DFT results

We ran PBEsol on rescaled r2SCAN geometries on a free-standing 0.7 nm thick (110) film of Ta (Im-3m) (thickness of 3 atomic planes) and found that its N(EF) is 1.24 states/(eV atom). We ran LDA on PBEsol geometries on antisite disorder in CuAl (C2/m) (degree of long-range order η = 0.90, 1 for perfect order, 0 for a random alloy) and found that its N(EF) is 0.21 states/(eV atom) and its ΔE per atom with respect to the ideal crystal is 0.033 eV/atom. We ran DFT-r2SCAN on a free-standing 3.11 nm thick (110) film of CuAl₂ (I4/mcm) (29 atomic layers, symmetric Al termination, as-cut d12 = 1.35 Å to the subsurface Al layer) and found that its N(EF) is 0.340 states/(eV atom). When randomly placed Si atoms on W sites in WSi₂ (I4/mmm) (17% of W sites, equivalent to 5.8 per 100 total lattice sites) is calculated with LDA on PBEsol geometries, the N(EF) is 0.24 states/(eV atom). When a free-standing 0.66 nm diameter [110] nanowire of NbP (I4₁md) (wire stoichiometry Nb₅P₅, 10 atoms in the 1D unit cell) is calculated with PBEsol on rescaled r2SCAN geometries (remark: partly reconstructed from the ideal cut), the N(EF) is 0.495 states/(eV atom). When antisite disorder in LiAl (Fd-3m) (long-range order parameter 0.00, where 1 is ordered and 0 random) is calculated with LDA on PBEsol geometries (remark: a cell changed shape, which a film might not allow), the N(EF) is 0.32 states/(eV atom) and the ΔE per atom with respect to the ideal crystal is 0.082 eV/atom. When randomly placed Nb vacancies in Al3Nb (I4/mmm) (D022 structure, 12.0 per 100 lattice sites, or 48% of the Nb sites) is calculated with LDA on PBEsol geometries (remark: a cell changed shape, which a film might not allow), the N(EF) is 0.38 states/(eV atom). We ran PBEsol + non-self-consistent spin-orbit coupling on rescaled r2SCAN geometries on a free-standing 1.11 nm thick (111) film of Ir (Fm-3m) (5-atomic-layer slab, ordered O adsorption on the top side at a coverage of 7.8 × 10¹⁴ atoms/cm²) and found that its density of states at the Fermi energy per conductor atom is 1.09 states/(eV atom).